We ran HSE06 on BaHgCu₂P₂ (space group #164) and found that its density of states within about 0.2 eV of the Fermi level is 0.106 states/eV per atom. We ran vdW-DF2 on Cu₂CrCl₆ (space group #146) (at the lattice parameters of Cu₂MoCl₆) and found that its density of states within about 0.2 eV of the Fermi level is 0.905 states/eV per atom, its spin polarisation near the Fermi level is 85.06 % and its largest spin moment on one atom is 2.771 μB. When ScZrP2 (space group R-3m) (-2.4% uniaxial strain along [0001]) is calculated with PBEsol, the density of states within about 0.2 eV of the Fermi level is 0.367 states/eV per atom, the mean Fermi velocity is 6.296 10⁵ m/s, the energy relative to the unstrained cell is 4.202 meV/atom and the uniaxial stress, positive in tension is -3.081 GPa. When PtZn₇Ag (space group #42) is calculated with r2SCAN, the density of states within about 0.2 eV of the Fermi level is 0.235 states/eV per atom, the shear modulus (Hill average) is 32.50 GPa, the Young's modulus (Hill average) is 89.12 GPa, the Poisson's ratio (Hill average) is 0.371, the longitudinal speed of sound in a polycrystal is 4.030 km/s and the transverse speed of sound in a polycrystal is 1.825 km/s. We ran HSE06 on ε-Ag3Sn (space group Pmmn) (+2% biaxial strain in the (100) plane, other dimensions held) and found that its density of states within about 0.2 eV of the Fermi level is 0.245 states/eV per atom, its energy relative to the unstrained cell is 8.040 meV/atom and its mean in-plane stress, positive in tension is 3.132 GPa. We ran PBEsol on TiAu₄ (space group #87) (+1% uniaxial deformation along [100]) and found that its density of states within about 0.2 eV of the Fermi level is 0.659 states/eV per atom, its energy relative to the unstrained cell is 0.440 meV/atom and its uniaxial stress, positive in tension is 0.977 GPa. When L12 TiRh₃ (sheared by +5.4% between the [110] and [001] axes) is calculated with LAK, the density of states within about 0.2 eV of the Fermi level is 0.893 states/eV per atom, the mean Fermi velocity is 4.091 10⁵ m/s, the energy relative to the unstrained cell is 20.83 meV/atom and the shear stress is 8.476 GPa. When In₂GaP₂As (space group #71) (pressurized to 20 GPa) is calculated with PBEsol, the density of states within about 0.2 eV of the Fermi level is 0.421 states/eV per atom. When Mn5Fe (space group Cmmm) is calculated with PBEsol (remark: doubtful: two programs disagree under PBEsol), the density of states within about 0.2 eV of the Fermi level is 1.172 states/eV per atom. We ran PBEsol on Rh₃Ir₅ (space group #119) and found that its density of states within about 0.2 eV of the Fermi level is 1.034 states/eV per atom. When UCo₅Si₃ (space group #123) (biaxial ε∥ = +0.75%, (001) plane) is calculated with PBEsol, the density of states within about 0.2 eV of the Fermi level is 1.549 states/eV per atom, the spin polarisation near the Fermi level is 28.53 %, the largest spin moment on one atom is 1.297 μB, the energy relative to the unstrained cell is -6.998 meV/atom and the mean in-plane stress, positive in tension is 1.405 GPa. When KAg₃F₆ (space group #65) is calculated with LDA, the density of states within about 0.2 eV of the Fermi level is 0.442 states/eV per atom.